Relaxed structures from a DFT study of interstitial H at the perfect screw dislocation in GaAs (F-43m)

They can include metastable forms and reference structures, such as a clean host or a free molecule. Learned potentials proposed many of the starting structures, and made any amorphous part.

The defect in the dipole's cell (As288Ga288H, charge -3), relaxed in r2SCAN:
577
Lattice="21.2493 -19.6576 2.0034 20.655 19.6576 -2.0062 0 0 16.0337" pbc="T T T"
Ga 30.112 10.238 -0.952
As 13.84 9.345 -0.767
Ga 13.834 6.887 -0.698
As 27.78 9.464 -0.743
As 25.471 6.175 -0.561
Ga 16.154 10.174 -0.605
Ga 23.126 10.258 -0.563
As 16.153 12.629 -0.567
Ga 25.433 13.565 -0.579
As 18.51 6.114 -0.518
Ga 20.819 6.957 -0.493
As 20.812 9.414 -0.531
As 23.118 12.714 -0.499
Ga 18.461 13.471 -0.47
As 18.435 15.924 -0.321
Ga 20.734 16.779 -0.283
Ga 40.71 0.393 0.03
As 20.639 19.228 -0.019
Ga 33.755 0.296 0.056
Ga 5.724 0.474 0.106
As 25.7 -3.657 0.374
Ga 14.125 -2.962 0.379
Ga 28.009 -2.799 0.446
As 5.681 2.925 0.385
Ga 35.975 3.609 0.463
Ga 30.023 0.48 0.569
Ga 7.987 3.758 0.625
As 11.855 -3.87 0.746
As 33.68 2.746 0.669
As 7.991 6.211 0.723
As 30.412 -6.928 0.82
Ga 11.818 -6.286 0.798
Ga 31.286 6.958 0.922
Ga 10.329 6.947 1.039
As 10.337 9.408 0.961
As 31.294 9.417 1.004
As 9.465 -6.965 1.146
Ga 32.727 -6.144 1.199
As 28.938 6.261 1.234
Ga 12.672 10.167 1.199
As 32.715 -3.677 1.286
As 12.729 2.78 1.3
Ga 28.959 3.835 1.307
As 15.02 6.081 1.35
Ga 26.619 10.295 1.3
Ga 24.305 6.999 1.447
As 17.329 9.371 1.415
As 24.301 9.456 1.426
As 26.622 12.754 1.378
Ga 14.991 13.438 1.433
Ga 7.053 -2.765 1.54
Ga 15.033 3.62 1.493
As 21.993 6.154 1.518
Ga 17.332 6.914 1.462
Ga 19.64 10.211 1.474
As 19.632 12.666 1.526
Ga 21.942 13.512 1.531
As 4.745 -3.636 1.599
Ga 35.036 -2.934 1.604
As 26.665 2.906 1.588
As 10.698 -0.564 1.656
As 19.713 2.846 1.661
Ga 22.012 3.697 1.652
As 21.908 15.964 1.688
Ga 12.946 0.355 1.865
Ga 19.807 0.396 1.93
Ga 26.599 0.432 1.894
As 17.531 -0.464 1.974
As 34.968 -0.492 2.009
As 24.329 -0.397 1.979
Ga 2.259 0.434 2.018
As 6.911 -0.328 2.053
Ga 37.259 0.369 2.051
As 20.002 -16.813 2.301
Ga 22.307 -15.96 2.31
As 22.201 -3.696 2.281
Ga 17.577 -2.913 2.261
Ga 24.499 -2.837 2.313
As 22.285 -13.504 2.447
As 19.929 -6.995 2.442
Ga 22.237 -6.148 2.439
As 15.284 -3.768 2.393
As 37.181 2.812 2.409
Ga 4.533 3.724 2.407
Ga 17.629 -12.748 2.502
Ga 24.598 -12.663 2.516
As 24.596 -10.203 2.542
Ga 19.938 -9.45 2.494
Ga 15.289 -6.216 2.536
As 15.316 -13.586 2.615
As 17.626 -10.292 2.552
As 26.914 -6.895 2.594
As 29.267 -3.608 2.591
Ga 26.909 -9.35 2.67
Ga 10.634 -2.887 2.678
As 9.172 3.06 2.68
Ga 12.971 -9.475 2.774
As 12.979 -7.03 2.79
Ga 29.247 -6.079 2.766
Ga 32.478 3.661 2.775
Ga 9.015 0.65 2.944
As 32.474 6.123 2.864
Ga 29.952 0.668 3.054
As 11.523 6.115 3.106
Ga 30.115 10.278 3.059
As 33.931 -7.044 3.191
Ga 8.298 -6.076 3.214
Ga 11.534 3.649 3.201
As 13.846 9.358 3.245
Ga 31.574 -2.892 3.328
As 30.118 3.074 3.305
Ga 13.847 6.903 3.315
Ga 27.772 7.044 3.278
As 27.782 9.495 3.282
As 8.319 -3.608 3.392
As 25.464 6.195 3.45
Ga 16.161 10.178 3.405
Ga 23.126 10.255 3.448
As 16.161 12.632 3.445
Ga 25.434 13.559 3.427
As 18.509 6.111 3.492
Ga 20.818 6.955 3.514
As 20.813 9.411 3.478
As 23.12 12.709 3.51
Ga 18.469 13.474 3.541
As 36.237 -3.769 3.579
As 16.229 2.811 3.559
Ga 18.531 3.653 3.631
Ga 25.478 3.737 3.564
Ga 38.532 -2.915 3.71
Ga 3.556 -2.834 3.665
As 23.173 2.891 3.681
As 18.449 15.928 3.692
Ga 20.749 16.784 3.732
As 14.034 -0.495 3.942
As 27.851 -0.328 3.917
Ga 16.316 0.368 3.913
Ga 23.197 0.44 3.948
As 38.481 -0.464 3.985
As 3.387 -0.395 3.991
As 20.93 -0.427 3.981
Ga 40.763 0.394 4.031
As 20.669 19.233 4.01
Ga 5.662 0.428 4.077
Ga 33.896 0.366 4.097
As 23.474 -16.773 4.294
Ga 18.832 -16.003 4.344
As 18.734 -3.731 4.289
Ga 21.029 -2.876 4.251
As 31.647 -0.553 4.334
Ga 18.761 -6.183 4.438
As 25.69 -3.638 4.382
Ga 14.086 -2.931 4.372
Ga 27.993 -2.765 4.436
As 5.717 2.903 4.386
As 18.807 -13.547 4.485
As 25.761 -13.476 4.527
Ga 21.119 -12.704 4.463
As 21.11 -10.246 4.501
Ga 23.425 -9.403 4.533
As 16.455 -7.024 4.534
As 23.414 -6.945 4.47
Ga 35.989 3.63 4.474
Ga 16.459 -9.475 4.572
Ga 25.727 -6.096 4.556
Ga 14.145 -12.751 4.661
Ga 28.071 -12.637 4.7
As 14.146 -10.3 4.734
As 28.074 -10.188 4.699
As 11.763 -3.648 4.733
As 33.683 2.788 4.666
Ga 8.013 3.824 4.676
As 7.987 6.252 4.744
As 30.416 -6.968 4.831
Ga 11.777 -6.118 4.789
Ga 30.408 -9.424 4.92
Ga 31.278 6.966 4.929
As 10.343 9.399 4.975
As 31.288 9.426 5.008
Ga 10.338 6.939 5.054
As 9.463 -6.918 5.163
Ga 32.768 -6.294 5.179
As 32.809 -3.875 5.246
Ga 12.676 10.152 5.226
As 12.731 2.744 5.298
As 28.94 6.228 5.252
Ga 26.609 10.32 5.315
Ga 9.098 0.472 5.437
Ga 28.926 3.781 5.351
As 15.019 6.075 5.361
As 17.33 9.37 5.426
As 24.298 9.458 5.439
As 26.617 12.77 5.395
Ga 14.993 13.432 5.444
Ga 7.073 -2.796 5.539
Ga 15.019 3.609 5.505
As 21.985 6.156 5.532
Ga 17.329 6.911 5.473
Ga 24.297 7 5.464
Ga 19.643 10.213 5.484
As 19.639 12.669 5.537
Ga 21.951 13.519 5.541
As 4.755 -3.651 5.604
Ga 35.08 -2.963 5.592
As 26.626 2.934 5.586
As 19.702 2.846 5.676
Ga 22.004 3.7 5.666
As 21.929 15.973 5.7
Ga 26.647 0.484 5.849
Ga 12.804 0.28 5.886
Ga 19.754 0.394 5.94
As 17.475 -0.461 5.966
As 35.129 -0.515 5.97
As 6.874 -0.377 6.005
As 24.367 -0.381 5.972
Ga 37.374 0.368 6.037
Ga 2.309 0.429 6.065
As 20.013 -16.814 6.312
Ga 22.316 -15.967 6.323
As 22.199 -3.688 6.293
Ga 17.549 -2.909 6.263
Ga 24.496 -2.824 6.324
As 15.255 -3.754 6.39
As 37.195 2.805 6.408
Ga 4.552 3.712 6.391
As 22.291 -13.511 6.457
Ga 17.632 -12.738 6.513
Ga 24.605 -12.672 6.53
Ga 19.938 -9.443 6.505
As 19.926 -6.987 6.454
Ga 15.275 -6.201 6.537
Ga 22.235 -6.143 6.45
As 15.318 -13.569 6.627
As 17.626 -10.282 6.563
As 24.592 -10.215 6.552
As 26.9 -6.931 6.599
As 29.222 -3.665 6.563
As 9.163 2.801 6.608
Ga 26.91 -9.387 6.68
As 12.957 -7.001 6.749
Ga 12.96 -9.453 6.755
Ga 29.225 -6.122 6.765
Ga 32.431 3.644 6.789
Ga 10.653 -2.815 6.864
As 31.631 -0.586 6.914
As 10.75 -0.402 6.883
As 32.456 6.111 6.866
Ga 31.56 -3.023 7.126
As 11.506 6.063 7.113
Ga 30.109 10.27 7.068
As 33.936 -7.063 7.226
Ga 8.29 -6.044 7.24
Ga 11.465 3.576 7.163
As 30.095 2.933 7.295
Ga 13.827 6.873 7.324
Ga 27.762 7.057 7.27
As 13.839 9.333 7.263
As 27.774 9.497 7.284
As 8.317 -3.589 7.437
Ga 16.153 10.167 7.415
Ga 25.441 13.575 7.446
As 18.505 6.11 7.504
As 25.462 6.189 7.461
Ga 20.814 6.956 7.529
As 20.812 9.414 7.491
Ga 23.127 10.262 7.459
As 16.155 12.623 7.457
As 23.123 12.719 7.524
Ga 18.463 13.469 7.549
As 36.237 -3.773 7.596
As 16.217 2.796 7.576
Ga 18.513 3.652 7.645
Ga 25.479 3.731 7.603
Ga 38.532 -2.919 7.719
Ga 3.585 -2.827 7.678
As 23.171 2.889 7.693
As 18.443 15.923 7.702
Ga 20.744 16.779 7.734
As 27.709 -0.413 7.895
Ga 33.794 0.315 7.894
Ga 23.2 0.437 7.943
As 14.079 -0.5 7.974
As 38.479 -0.471 8.016
As 3.527 -0.382 8.016
As 20.913 -0.424 7.984
Ga 16.333 0.346 7.957
Ga 40.754 0.393 8.046
As 20.667 19.229 8
Ga 29.883 0.615 8.145
Ga 5.857 0.462 8.151
As 23.487 -16.776 8.307
As 18.717 -3.724 8.294
Ga 21.016 -2.873 8.26
Ga 18.84 -15.999 8.352
Ga 18.748 -6.178 8.446
As 25.682 -3.664 8.385
Ga 14.083 -2.93 8.398
Ga 27.993 -2.825 8.448
As 5.708 2.908 8.404
As 18.81 -13.545 8.491
As 25.773 -13.486 8.54
Ga 21.121 -12.705 8.469
As 21.109 -10.25 8.507
Ga 23.422 -9.411 8.541
As 16.438 -7.016 8.541
As 23.407 -6.956 8.477
Ga 35.97 3.598 8.465
Ga 16.447 -9.47 8.58
Ga 25.719 -6.116 8.56
As 33.657 2.729 8.636
Ga 8.045 3.642 8.619
Ga 14.128 -12.744 8.668
Ga 28.086 -12.652 8.742
As 14.125 -10.282 8.734
As 28.079 -10.199 8.724
As 8.02 6.127 8.746
As 30.409 -6.968 8.834
Ga 11.808 -6.199 8.808
As 11.807 -3.785 8.794
Ga 30.412 -9.427 8.93
Ga 31.287 6.964 8.939
As 10.337 9.39 8.984
As 31.292 9.42 9.016
Ga 10.337 6.922 9.054
As 9.466 -6.936 9.166
Ga 32.739 -6.219 9.166
As 32.757 -3.768 9.191
As 28.937 6.269 9.241
Ga 12.663 10.176 9.22
As 12.685 2.719 9.313
Ga 28.959 3.848 9.321
Ga 26.609 10.284 9.334
As 15.002 6.061 9.374
As 17.32 9.363 9.438
As 24.292 9.448 9.449
As 26.609 12.737 9.407
Ga 14.976 13.446 9.443
Ga 14.981 3.588 9.509
As 21.986 6.147 9.542
Ga 17.314 6.902 9.482
Ga 24.297 6.993 9.474
Ga 19.632 10.207 9.493
As 19.625 12.664 9.549
Ga 21.935 13.511 9.55
As 4.777 -3.626 9.63
Ga 35.053 -2.934 9.585
Ga 7.097 -2.733 9.589
As 26.671 2.9 9.588
As 19.698 2.84 9.686
Ga 22.002 3.69 9.681
As 21.903 15.963 9.711
As 10.552 -0.686 9.884
As 34.947 -0.49 9.921
Ga 12.771 0.255 9.895
Ga 26.612 0.423 9.896
As 17.476 -0.464 10.017
As 24.337 -0.397 9.988
Ga 2.299 0.427 10.026
Ga 19.766 0.39 9.975
Ga 37.25 0.36 10.012
As 7.018 -0.304 10.162
As 20.015 -16.814 10.32
Ga 22.32 -15.964 10.331
As 22.199 -3.695 10.295
Ga 17.555 -2.911 10.288
Ga 24.5 -2.836 10.333
As 15.259 -3.754 10.414
As 37.165 2.8 10.416
Ga 4.554 3.716 10.425
As 22.288 -13.508 10.465
Ga 17.622 -12.751 10.516
Ga 24.603 -12.675 10.533
Ga 19.932 -9.45 10.51
As 19.923 -6.994 10.456
Ga 22.232 -6.148 10.456
As 15.305 -13.591 10.62
As 17.619 -10.292 10.565
As 24.594 -10.215 10.559
As 26.903 -6.92 10.606
Ga 15.274 -6.201 10.56
As 29.244 -3.662 10.575
Ga 29.988 0.659 10.624
Ga 26.907 -9.373 10.685
Ga 12.965 -9.461 10.786
As 12.962 -7.015 10.796
Ga 29.232 -6.118 10.773
As 9.179 2.969 10.76
Ga 32.478 3.636 10.779
Ga 10.643 -2.854 10.877
As 32.476 6.102 10.87
As 11.522 6.099 11.132
Ga 30.112 10.241 11.081
As 33.911 -7.027 11.217
Ga 8.28 -6.092 11.242
Ga 31.587 -3.029 11.165
Ga 11.515 3.624 11.209
Ga 9.171 0.582 11.323
As 30.139 3 11.266
Ga 13.835 6.907 11.333
Ga 27.784 7.001 11.312
As 13.831 9.372 11.271
As 27.782 9.456 11.305
Ga 16.149 10.185 11.422
Ga 25.421 13.549 11.445
As 8.31 -3.644 11.451
As 18.495 6.098 11.51
As 25.468 6.176 11.468
Ga 20.806 6.946 11.534
As 20.803 9.403 11.497
Ga 23.117 10.247 11.468
As 16.141 12.642 11.463
As 23.108 12.701 11.529
As 36.211 -3.759 11.592
As 31.721 -0.655 11.619
As 16.198 2.786 11.577
Ga 25.498 3.719 11.58
Ga 18.451 13.479 11.557
Ga 38.511 -2.911 11.719
Ga 3.553 -2.836 11.678
As 23.189 2.88 11.699
Ga 18.505 3.638 11.652
As 18.42 15.934 11.71
Ga 20.723 16.784 11.744
As 27.971 -0.32 11.852
As 13.927 -0.51 12.031
As 38.436 -0.461 11.985
As 3.385 -0.397 12.023
As 20.96 -0.429 11.999
Ga 16.239 0.341 11.969
Ga 23.243 0.43 11.982
Ga 40.731 0.392 12.029
As 20.619 19.234 12.019
Ga 33.892 0.342 12.062
Ga 5.663 0.426 12.097
As 23.491 -16.778 12.31
As 18.74 -3.734 12.302
Ga 21.036 -2.878 12.27
Ga 18.82 -16.008 12.353
As 25.72 -3.629 12.388
Ga 14.083 -2.937 12.42
Ga 28.038 -2.754 12.443
As 5.715 2.901 12.422
As 18.801 -13.551 12.497
As 25.77 -13.482 12.543
Ga 21.114 -12.705 12.475
As 21.109 -10.246 12.513
Ga 23.424 -9.401 12.545
As 16.454 -7.029 12.546
As 23.42 -6.942 12.481
Ga 18.761 -6.186 12.455
Ga 35.961 3.608 12.492
Ga 16.456 -9.481 12.588
Ga 25.736 -6.088 12.566
Ga 14.143 -12.763 12.672
Ga 28.088 -12.663 12.704
As 14.144 -10.311 12.74
As 28.081 -10.205 12.71
As 33.655 2.755 12.683
Ga 8.008 3.831 12.693
As 30.411 -6.958 12.848
Ga 11.779 -6.2 12.842
As 11.788 -3.756 12.821
As 7.987 6.258 12.77
Ga 30.408 -9.416 12.934
Ga 31.286 6.926 12.951
As 10.339 9.416 12.993
As 31.291 9.387 13.025
H 31.219 -0.664 13.06
Ga 10.336 6.953 13.066
As 9.452 -6.962 13.18
Ga 32.747 -6.217 13.201
Ga 12.662 10.2 13.246
As 32.739 -3.789 13.267
As 28.969 6.135 13.267
Ga 26.606 10.289 13.33
As 12.701 2.72 13.353
Ga 28.984 3.658 13.409
As 15.006 6.06 13.377
As 17.32 9.365 13.439
As 26.601 12.739 13.409
Ga 7.052 -2.826 13.544
Ga 15.007 3.589 13.526
As 21.985 6.148 13.545
Ga 17.319 6.904 13.488
Ga 24.299 6.983 13.479
As 24.293 9.442 13.454
Ga 19.633 10.209 13.499
As 19.626 12.666 13.55
Ga 14.975 13.454 13.465
As 4.733 -3.659 13.629
Ga 35.036 -2.939 13.599
As 26.654 2.914 13.605
Ga 21.937 13.514 13.555
As 19.708 2.84 13.685
Ga 22.012 3.693 13.678
As 21.903 15.969 13.711
Ga 8.975 0.597 13.815
Ga 19.778 0.389 13.949
Ga 26.804 0.473 13.863
As 17.502 -0.476 13.969
As 35.033 -0.507 14.024
As 24.479 -0.381 13.988
Ga 37.296 0.349 14.045
As 6.783 -0.407 14.083
Ga 12.827 0.294 14.081
Ga 2.255 0.434 14.066
As 20.002 -16.816 14.321
Ga 22.309 -15.968 14.328
As 22.223 -3.686 14.305
Ga 17.57 -2.921 14.285
Ga 24.528 -2.825 14.338
As 15.278 -3.777 14.407
As 37.176 2.795 14.426
Ga 4.533 3.73 14.406
As 22.289 -13.509 14.468
Ga 17.624 -12.75 14.528
Ga 24.603 -12.664 14.537
Ga 19.938 -9.447 14.52
As 19.935 -6.991 14.466
Ga 22.245 -6.142 14.464
As 15.309 -13.586 14.64
As 17.625 -10.292 14.576
As 24.596 -10.206 14.563
As 26.914 -6.909 14.609
Ga 15.285 -6.226 14.559
As 29.261 -3.607 14.593
Ga 26.915 -9.369 14.68
As 9.147 2.912 14.711
Ga 12.97 -9.505 14.781
As 12.977 -7.063 14.781
Ga 29.236 -6.068 14.776
Ga 10.619 -3.016 14.892
Ga 32.406 3.597 14.857
As 32.459 6.076 14.894
As 10.682 -0.582 15.101
As 11.506 6.097 15.135
Ga 8.275 -6.109 15.249
Ga 31.584 -2.847 15.223
As 31.674 -0.448 15.197
Ga 11.48 3.627 15.205
As 33.905 -7.001 15.26
Ga 27.782 7.014 15.274
As 8.272 -3.655 15.446
As 30.112 2.801 15.408
As 36.199 -3.753 15.616
As 16.238 2.802 15.588
Ga 25.493 3.716 15.62
Ga 38.5 -2.91 15.742
Ga 3.551 -2.827 15.686
As 23.183 2.883 15.702
Ga 18.534 3.658 15.654
Ga 23.252 0.43 15.937
As 14.169 -0.518 16.015
As 38.426 -0.463 16.038
As 3.432 -0.383 16.03
As 20.959 -0.426 15.98
As 27.816 -0.381 16.004
Ga 16.412 0.362 15.957
As 23.471 -16.77 16.319
As 18.741 -3.733 16.309
Ga 21.038 -2.875 16.27
Ga 18.821 -16.007 16.363
As 18.806 -13.55 16.506
Ga 21.117 -12.707 16.481
As 21.111 -10.25 16.522
As 23.415 -6.952 16.493
Ga 18.762 -6.187 16.462
As 25.763 -13.468 16.552
Ga 16.451 -9.487 16.597
Ga 23.424 -9.406 16.554
As 16.454 -7.033 16.557
Ga 25.728 -6.107 16.575
Ga 14.128 -12.771 16.692
Ga 28.066 -12.608 16.744
As 28.076 -10.161 16.732
As 14.134 -10.311 16.762
Ga 30.411 -9.393 16.945
